{"formula": "ε-FeSi", "sg": "P213", "case": "As substituting for Si, 1 in 16", "xc": "DFT-r2SCAN", "remark": "doubtful: the moment doesn't fit the electron count, so bands are partly filled on this k-mesh", "total spin moment per cell [μB]": 15.96, "largest on-site spin moment [μB]": 1.352}
{"formula": "tetragonal Pb3O4", "sg": "P42/mbc", "case": "Mn incorporated on the Pb sublattice (3-fold site), on 1 of 12 sublattice sites", "xc": "DFT-PBEsol", "remark": "doubtful: the moment doesn't fit the electron count, so bands are partly filled on this k-mesh", "total spin moment per cell [μB]": 3.167, "largest on-site spin moment [μB]": 2.846}
{"formula": "tetragonal Al2InNP2", "sg": "I-4m2", "case": "neutral vacancy on the N sublattice, supercell of 30 atoms", "xc": "DSH", "remark": "doubtful", "total spin moment per cell [μB]": 0.250, "largest on-site spin moment [μB]": 0.011}
{"formula": "M'-type TaLuO4", "case": "Cd incorporated on the Lu sublattice, on 1 of 4 sublattice sites", "xc": "N12", "total spin moment per cell [μB]": 0.999, "largest on-site spin moment [μB]": 0.123}
{"formula": "thortveitite (Sc2Si2O7)", "sg": "C2/m", "case": "Zn incorporated on the Si sublattice, on 1 of 8 sublattice sites", "xc": "PBEsol+SOC", "total spin moment per cell [μB]": 2, "largest on-site spin moment [μB]": 0.542, "maximum magnitude of the site-projected orbital moment [μB]": 0.006}
{"formula": "monoclinic Bi2Sr2O5", "sg": "P21/m", "case": "Ge incorporated on the Bi sublattice (site 2 of 2), on 1 of 8 sublattice sites", "xc": "r²SCAN+D3(BJ)-ATM", "total spin moment per cell [μB]": 1, "largest on-site spin moment [μB]": 0.124}
{"formula": "orthorhombic SrO2", "sg": "Cmcm", "case": "Ce incorporated on the Sr sublattice, on 1 of 12 sublattice sites", "xc": "MS-PBEl", "total spin moment per cell [μB]": 2, "largest on-site spin moment [μB]": 0.561}
{"formula": "wurtzite ZnS", "sg": "P63mc", "case": "Ag substituting for Zn, 1 in 18", "xc": "DFT-PBEsol", "remark": "doubtful", "total spin moment per cell [μB]": 0.250, "largest on-site spin moment [μB]": 0.044}